First-principles data

rhombohedral Hf1 N2 Sn1 (space group R-3m, no. 166) / DFT (r2SCAN) / enthalpy of formation: -0.69 eV per atom
rhombohedral Ir1 Na2 Ni1 O6 (space group R3, no. 146) / r2SCAN+U / density: 5.65 g/cc / energy above the convex hull of competing phases: 48 meV/atom